Simulation summary

K6O2Se in No. 162, (11-20) surface plane, film 3.4 angstroms in thickness by LDA => ionization energy 2.08 eV
V6SnGe in No. 200 by BEEF-vdW => density of electronic states g(E) within roughly 0.4 eV on either side of the Fermi level 1.371 states/eV per atom
MgHgZn2Se2S2 in No. 8 by HSE06 => volumetric mass density 5.061 g/cm3, mean nearest-neighbour distance 2.438 Å, unit-cell parameter a 15.09 Å, unit cell dimension b 4.050 Å, unit-cell edge length c 7.001 Å, β (conventional cell) 117.6 degrees
FeB4 in No. 194, O_{B} defect (7-fold site), 1 out of 32 by PBEsol+DMFT => largest long-lived d-shell local moment in the paramagnetic state 0.595 Bohr magnetons, instantaneous d-shell moment (maximum over sites) 1.781 Bohr magnetons
Ge2BiSbSe5 in No. 8 by r2SCAN => volumetric mass density 5.834 g/cm3, mean nearest-neighbour distance 2.620 Å, unit-cell parameter a 12.85 Å, unit cell dimension b 5.754 Å, unit-cell edge length c 9.021 Å, β (conventional cell) 132.0 degrees
Fe4Pd4Ni in No. 139 by HSE06 => max. atomic spin moment m_s 3.334 Bohr magnetons
FeGeO3 clinopyroxene, (110) surface plane, film 13.0 angstroms in thickness by HSE06 => magnetization M 0.80 Bohr magnetons per atom
La2Ni2GeSi in No. 187, neutral V_{Si} defect, 24-atom host supercell, chemical potentials taken from the elemental phases by PBEsol => formation enthalpy 2.62 eV